Computed values

At the r²SCAN+rVV10 level, a free-standing (001) slab of monoclinic (P21/c) ZrO₂ with 6 cation layers (2×1 surface cell, unpassivated surfaces, 1 Ca_Zr and 1 V_O per 54 Å² supercell, dopants in the central layers of the slab) (remark: not checked against measurements; the doped film is only metastable) shows a mean effective coordination number of Ca of 5.8, a mean bond length of Ca of 2.313 Å, a mean Bader charge of Ca of 1.59 e, a shortest distance from Ca to O vacancy of 2.55 Å and a mean change in the bond vectors far from the dopants of 0.11 Å.